Q: What does optB86b-vdW give for ordered HgS₀.₈Te₀.₂ [I4̄m2, #119] (remark: doubtful: it includes the strain energy of another functional's geometry)?
A: The heat of formation is -0.15 eV atom⁻¹.

Q: What does DFT (PBEsol) give for Ge₂SbAuTe₅ [P3m1, #156]?
A: The density of electronic states g(E) within roughly 0.2 eV on either side of the Fermi level is 0.626 states/eV per atom.

Q: What does TPSS give for aluminum scandium indium nitride (Al₂ScInN₄) [R3m, #160]?
A: The computed largest energy gap near the Fermi level is 1.636 eV and the computed E_LUMO − E_HOMO is 1.636 eV.

Q: What does r2SCAN+rVV10 give for a sheet of Sn2GeZnO4 [Pm] (1 layer)?
A: The average electron effective mass is 1.98 m₀.

Q: What does SevenNet-l3i5 (machine-learned potential) give for the neutral Br vacancy (VBr) in α-hafnium nitride bromide (24-atom supercell, referenced to the pure elements) (remark: doubtful: it includes the strain energy of another functional's geometry)?
A: The ΔEf is 2.71 eV.

Task: estimate the DFT (PBE) result for Zr on the Ti site (ZrTi) in brookite titanium dioxide [Pbca, #61] (on 1 of 16 sublattice sites).
Answer: lattice parameter a 5.195 Å, b 9.309 Å, length of lattice vector c 5.527 Å, average distance from the dopant site to its 6 nearest neighbors 2.087 Å and ΔV/V (per-atom volumes) 1.468 %

Q: What does DFT-LDA give for the (101̄0) facet of Zn₃Si₂GeN₆ [P31m, #157] (14.0 Å slab)?
A: The EA is 4.86 eV.

Measurements on SiO2 (amorphous) find an ionisation energy of 9.4 eV.
Task: estimate the r2SCAN meta-GGA result for the (101̄0) facet of α-quartz silica [P3₁21, #152] (5.7 Å slab).
Answer: valence band maximum below the vacuum level 8.96 eV

Task: estimate the r2SCAN meta-GGA result for the (112̄0) facet of beryllium yttrium niobium silicide (Be₂YNbSi₂) [P3̄m1, #164] (5.6 Å slab).
Answer: WF 4.30 eV

Task: estimate the DFT (PBE) result for the (0001) facet of ilmenite cadmium metastannate [R3̄, #148] (20.0 Å slab).
Answer: valence band maximum below the vacuum level 6.28 eV

Q: What does r2SCAN meta-GGA give for a sheet of TaSnS4 [P2/m] (2 layers)?
A: The density of electronic states g(E) within roughly 0.2 eV on either side of the Fermi level is 0.412 states/eV per atom.

Task: estimate the DFT (PBEsol) result for hafnium tantalum zirconium nitride (HfTaZrN₃) [P3m1, #156].
Answer: density of electronic states g(E) within roughly 0.4 eV on either side of the Fermi level 0.342 states/eV per atom

Task: estimate the r2SCAN meta-GGA result for the (112̄0) facet of SnSeTe [P3m1, #156] (8.3 Å slab).
Answer: density of electronic states g(E) within roughly 0.2 eV on either side of the Fermi level 0.412 states/eV per atom

Task: estimate the DFT (PBE) result for the (010) facet of chromium iron telluride (CrFeTe₂) [Imm2, #44] (5.7 Å slab).
Answer: net magnetization 1.74 μB per atom

Q: What does DFT (PBEsol) give for the neutral In vacancy (VIn) in a sheet of InSbSe₃ (35-atom supercell, referenced to the pure elements)?
A: The ΔEf is 3.62 eV.

Task: estimate the PBE+D3(BJ) result for the neutral Ti vacancy (VTi) in titanium molybdenum selenide (TiMoSe₄) [P6̄m2, #187] (24-atom supercell, referenced to the pure elements).
Answer: ΔEf 4.71 eV

Q: What does DFT-LDA give for Mg₆TeSe₅ [P31m, #157]?
A: The average electron effective mass is 0.17 m₀.

Q: What does DFT (PBEsol) give for the neutral Mg self-interstitial (Mgᵢ) in Ca-Mg-Nb compound CaMg₁₄Nb [P6̄m2, #187] (48-atom supercell)?
A: The density of electronic states g(E) within roughly 0.4 eV on either side of the Fermi level is 0.574 states/eV per atom.

Q: What does DFT (PBEsol) give for Ga on the Pt site (GaPt) in sodium platinum boride (NaPt₃B) [P6/mmm, #191] (on 1 of 18 sublattice sites)?
A: The substitutional energy is 0.16 eV.

In the lab, Ti8C5 (R-3m) shows a = 6.115, c = 14.9 Å (trigonal ordered).
Q: What does r2SCAN meta-GGA give for titanium carbide (Ti₈C₅) [R3̄m, #166]?
A: The D_calc is 4.566 g cm⁻³, the mean nearest-neighbour (NN) spacing is 2.114 Å, the lattice parameter a is 6.128 Å, the length of lattice vector c is 14.86 Å and the mean nearest-neighbour (NN) distance of titanium for a coordination number of 3 is 2.120 Å.

Measurements on Pd (fcc, Fm-3m) find a mean surface energy of 2.1 J/m².
Task: estimate the DFT (PBEsol) result for the (111) facet of palladium (Pd) [Fm3̄m, #225] (9.1 Å slab) (remark: doubtful: it includes the strain energy of another functional's geometry).
Answer: surface formation energy 1.68 J/m^2

In the lab, GaSe (phase not stated) shows an ionisation energy of 5.4 eV.
Task: estimate the PBE+D3(BJ) result for a sheet of gamma-GaSe [R3m] (3 layers) (remark: doubtful).
Answer: valence band maximum below the vacuum level 5.25 eV

Task: estimate the DFT (PBEsol) result for the (10-10) surface of wurtzite ZnO [P63mc] (11.2 Å film).
Answer: surface formation energy 1.01 J/m^2

Q: What does PBEsol+D3 give for KH2N [P42/ncm]?
A: The computed band gap Eg is 2.47 eV.

Task: estimate the DFT (PBEsol) result for HfZrTi2Nb2N6 [C2].
Answer: density of electronic states g(E) within roughly 0.4 eV on either side of the Fermi level 0.392 states/eV per atom and energy relative to the composition-weighted average of ZrTiNbN₃ and HfTiNbN₃ in their Imm2 forms 0.099 meV atom⁻¹

Q: What does DFT (PBEsol) give for the Nb-W-Mo compound NbWMo [Fmm2, #42]?
A: The density of electronic states g(E) within roughly 0.2 eV on either side of the Fermi level is 0.493 states/eV per atom and the ⟨vF⟩ is 7.843 10⁵ m/s.

Task: estimate the rSCAN result for ordered Ge₀.₁₂₅Sn₀.₈₇₅ [P4̄3m, #215].
Answer: density of electronic states g(E) within roughly 0.4 eV on either side of the Fermi level 0.073 states/eV per atom

Q: What does SevenNet-l3i5 (machine-learned potential) give for As on the Se site (AsSe) in CdHgSeTe [R3m, #160] (on 1 of 7 sublattice sites)?
A: The substitutional energy is 1.01 eV.

Q: What does PET-OMAD-S (machine-learned potential) give for Zr₃TaSi₂Ge₂ [Fmmm, #69]?
A: The heat of formation is -0.52 eV atom⁻¹.

Task: estimate the PET-MAD-S 1.6 (machine-learned potential) result for neutral B at an interstitial site (Bᵢ) in fluorite-type cobalt disilicide [Fm3̄m, #225] (48-atom supercell, referenced to the pure elements).
Answer: ΔEf 1.52 eV

Task: estimate the SevenNet-l3i5+D3(BJ) (machine-learned potential) result for a two-dimensional structure of ordered Sb₂Se₁.₅Te₁.₅ [Cm, #8] (1-layer).
Answer: cleavage energy Ecl 0.43 J/m^2

Q: What does AM05 give for the (001) surface of AgAsO2 [C2] (6.3 Å film)?
A: The surface formation energy is 0.31 J/m^2.